Computed values

Formula & Space group & Case & Theory & Solution energy of Mg [eV] & Magnesium solution energy E_sol at saturation [eV] & Lattice volume change per dissolved magnesium atom [Å^3] \\
\hline
Hf₄TaN₄ & I4/m & Mg at infinite dilution & r²SCAN & 0.74 & 0.74 & 1.0 \\
FeCo₈ & I4/mmm & Mg at infinite dilution & r²SCAN & 0.37 & 0.37 & 4.1 \\
NiPdSi₂ & Pmc2₁ & Mg at infinite dilution & r²SCAN & -0.23 & 0.47 & 3.5 \\
ordered Hf₀.₈Zr₀.₂C & I4/m & Mg at infinite dilution & r²SCAN & 2.43 & 2.43 & -1.0 \\